First-principles data

InSiSe3 (space group P-31m)
functional: DD-r2SCANH with spin-orbit coupling
calculated bandgap: 1.89 eV

MgTiS2 (space group P63/mmc)
functional: DFT-r2SCAN
shear modulus: 72 GPa
Young modulus: 166 GPa

Co4AlN5 (space group I-4)
functional: DFT-r2SCAN
magnetic moment per atom: 0.00 μB/atom

SrTa2O6 (space group P-31m), (10-12) surface
functional: DFT-r2SCAN
surface formation energy: 0.81 J/m^2

Ca2Pd5O12 (space group P-1)
functional: DFT-r2SCAN
ΔHf: -1.11 eV/atom

BaW3N6 (space group P63/mcm)
functional: r2SCAN+rVV10
calculated bandgap: 0.00 eV

Ga2SiO5 (space group C2/c)
functional: DFT-r2SCAN
calculated bandgap: 4.20 eV

K3AlO3 (space group C2/m)
functional: DFT-r2SCAN
bulk modulus: 46 GPa

EuMn3InAl7Te16 (space group P1)
functional: DFT-HSE06
ΔHf: -0.67 eV/atom

Pd8CuAg5Hg2 (space group P4/mmm)
functional: DFT-r2SCAN
magnetic moment per atom: 0.00 μB/atom

Mn4CoSb4 (space group C2/m)
functional: DFT-r2SCAN
crystal density: 7.15 g/cm3
cohesive energy Ec: 3.23 eV/atom
electronic DOS g(EF): 0.306 per eV per atom

ThTe4 (space group P4/nbm)
functional: r2SCANh
magnetic moment per atom: 0.00 μB/atom